Simulation summary

formula	space group	case	theory	result	expt.
Ac2Hg3Ga4Sn	P-4m2	-	r²SCAN	mass density 9.95 g/cm³; E_compound − E_competing phases 27 meV atom⁻¹; cohesive energy (E_coh) 2.78 eV atom⁻¹; N(EF) 0.22 per eV per atom	-
CuInSi2P4	I-4	-	r²SCAN	heat of formation -0.30 eV atom⁻¹	-
Zn2ScNbO6	R3	-	r²SCAN	V/N 11.1 Å^3/atom	-
Ta2NbSi	I-4	-	r²SCAN	mass density 11.85 g/cm³; E_compound − E_competing phases 28 meV atom⁻¹; cohesive energy (E_coh) 7.22 eV atom⁻¹; N(EF) 0.59 per eV per atom	-
MgAl2Si2	I-42d	-	r²SCAN	mass density 2.14 g/cm³; E_compound − E_competing phases 80 meV atom⁻¹; cohesive energy (E_coh) 3.63 eV atom⁻¹	-
Th2RuI2	P-3m1	-	rev-vdW-DF2	net magnetization 0.00 μB/atom	-
Cs2MgH4	Pnma	-	r²SCAN+rVV10	mean refractive index change per unit pressure 34.79 10⁻³ per GPa; maximum stress-optic constant C 7.1 per TPa; maximum M2 (longitudinal acoustic mode) 16.81 10⁻¹⁵ s³/kg; maximum Brillouin figure of merit n⁷p²/(ρv) 191 10⁻⁹ m² s/kg	-
Pt5SiSb	P4/mmm	-	r²SCAN	mass density 16.55 g/cm³; cohesive energy (E_coh) 5.53 eV atom⁻¹; N(EF) 0.43 per eV per atom	-
chalcostibite CuSbS2	-	-	r²SCAN+D4	electron band mass 0.58 m₀	-
PdAu2Cl4	I4/m	-	r²SCAN+rVV10	net magnetization 0.00 μB/atom	-
K5Na5Ga2O8	Cm	-	r²SCAN	calculated smallest valence-to-conduction band separation at the same k-point 2.46 eV	-
CsCu2Cl3	Cmcm	-	r²SCAN	heat of formation -1.17 eV atom⁻¹	-
ZnInPO4	Pna2_1	-	r²SCAN+rVV10	net magnetization 0.00 μB/atom	-
Ba2SrZr2O7	I4/mmm	-	r²SCAN	V/N 15.8 Å^3/atom	-
Bi2TeO6	Cmce	-	r²SCAN+D4	net magnetization 0.00 μB/atom	-
Li2MgSiS4	Pna21	-	r²SCAN	V/N 20.3 Å^3/atom	-
Cd3Si8C8	P3m1	-	GGA-PBEsol	V/N 12.0 Å^3/atom	-
Mg2Pt4Si	I4/mmm	compare: mixture	BEEF-vdW against the same mixture	ΔE vs. competing-phase mixture (BEEF-vdW) 43 meV atom⁻¹	-
YInAl2	P4/mmm	-	GGA-PBE	heat of formation -0.38 eV atom⁻¹	-
CaGa2S4	Fddd	-	r²SCAN	heat of formation -1.32 eV atom⁻¹	-
TlPb2Se2F	P3m1	-	r²SCAN+rVV10	net magnetization 0.00 μB/atom	-
NaSn2F5	Ccce	-	r²SCAN+rVV10	mass density 4.70 g/cm³; E_compound − E_competing phases 28 meV atom⁻¹; cohesive energy (E_coh) 4.15 eV atom⁻¹	NaSn2F5 (tetragonal): density = 4.24 g/cm³ (293 K)
B3 MgS	-	-	r²SCAN, of the electrons alone, at long wavelengths	real part of the refractive index 1.939; n_max − n_min 0.000	MgS (B1, Fm-3m): refractive index = 2.271 (at 589 nm)
Ti3AuO	Pm-3m	-	r²SCAN	heat of formation -1.42 eV atom⁻¹	-